Crystal & Symmetry & Case & Theory & ΔH$_f$ [eV per atom] \\
\hline
Sn2ZnO3 & Pmn21 & sheet, 1 layer & r²SCAN+D3(BJ) & -1.3 \\
Zr4Pt4SnGeSi2 & Pm & - & hybrid DFT (HSE06) & -1.2 \\